Simulation summary

* tetragonal CaYSe₂ (space group No. 123): LDA bulk modulus 76 GPa
* tetragonal KBe₄As₃ (space group No. 123): GGA-PBEsol bulk modulus 48 GPa